Simulation summary

## Li2Ba2TeO6 (R-3m, #166)
DFT (r2SCAN) results
energy offset between the first and second valence bands: 0.03 eV

## Ca2LaMoO6 (P2_1/c, #14)
r²SCAN+U results
electron effective mass mn* (density of states): 0.90 m₀
effective density of states at the conduction band edge at 300 K: 2.1e+19 cm⁻³
energy distance to the next-lowest conduction band with the same spin orientation: 0.05 eV
opposite-spin CB edge relative to the overall CB minimum: 0.56 eV
effective mass of a hole (m*h): 2.7 m₀
hole DOS mass mdh: 1.7 m₀

## Cs2YAcS4 (P2/m, #10)
r²SCAN+rVV10 shifted to the HSE06 gap results
long-wavelength index of refraction: 2.12
electronic dielectric constant: 4.49
n(589 nm): 2.21
long-wavelength birefringence: 0.063
birefringence at 589 nm: 0.080
Abbe coefficient: 16

## Tm2Ni12P7 (P-6, #174)
DFT (r2SCAN) results
bulk elastic modulus: 190 GPa

## Hg (Im-3m)
hybrid DFT (HSE06) results
computed band gap Eg: 0.00 eV
measured: Hg (solid): band gap 0 eV (a metal, no gap)

## CaZnP14 (Pnma, #62)
hybrid DFT (HSE06) results
computed band gap with SOC: 1.89 eV

## Ag2GeSiS4 (Pmn2_1, #31)
DFT (r2SCAN) results
computed volume deformation potential of the minimum direct band gap: 2.67 eV
bulk modulus (K): 45.7 GPa

## lithium thioethoxide (P2_1/c, #14)
r²SCAN+rVV10 results
E_hull: 265 meV per atom
cohesion energy: 3.70 eV atom⁻¹
mass density: 1.18 g/cm3

## NiAu3As8 (R-3, #148)
DFT (r2SCAN) results
Vzz at the Ni nucleus: -1.43 ×10²¹ V/m²
asymmetry parameter of the electric field gradient at Ni: 0.00
Ni quadrupolar coupling constant CQ (absolute value): 5.59 MHz
highest NQR transition frequency for Ni: 2.80 MHz

## ScPd8Ga2 (C2/m, #12)
DFT (r2SCAN) results
CIELAB lightness: 79
CIELAB a*: 1
colour coordinate b*: 1
CIELAB chroma C*: 2

## Y4CP (C2/c)
r²SCAN+rVV10 results
Drude plasma frequency: 1.66 eV
√⟨v_F²⟩: 2.20 ×10⁵ m/s
resistivity–mean free path product (ρλ): 42.3 ×10⁻¹⁶ Ω m²
lowest Drude plasma frequency: 1.15 eV
maximum plasma frequency: 1.98 eV
ρ0λ along the best axis: 30.5 ×10⁻¹⁶ Ω m²

## Gd2VZnAs2O2 (P-4m2)
DFT (r2SCAN) results
Fermi-level DOS projected onto O 2p orbitals (per eV per O atom): 0.034